DFT results

According to HSE06, Cd_Si in hafnium orthosilicate (space group I41/amd, tetragonal) has a distance from the Cd atom to its nearest neighbour, O (charge -2) of 1.95 Å, a displacement of the Cd atom from the lattice site (charge -2) of 0.45 Å, a distance from the Cd atom to its nearest neighbour, O (charge -4) of 2.08 Å and a displacement of the Cd atom from the lattice site (charge -4) of 0.84 Å. According to r²SCAN, Cd_Zn in zinc orthostannate (space group P4122, tetragonal) (4c Wyckoff site, 4 O neighbors, mean distance 1.99 Å) has a distance from the Cd atom to its nearest neighbour, O (charge 0) of 2.13 Å and a displacement of the Cd atom from the lattice site (charge 0) of 0.02 Å.